DFT results

clean GaAs(001)-c(4×4)β, neutral In atom on Ga's site, 1.28 nm² cell
functional: r²SCAN+rVV10
remark: this method missed its lab check
segregation energy from the ninth atomic layer to the third atomic layer (negative if favourable): -0.26 eV
segregation energy from the ninth atomic layer to the fifth atomic layer (negative if favourable): -0.05 eV
segregation energy from the ninth atomic layer to the seventh atomic layer (negative if favourable): -0.05 eV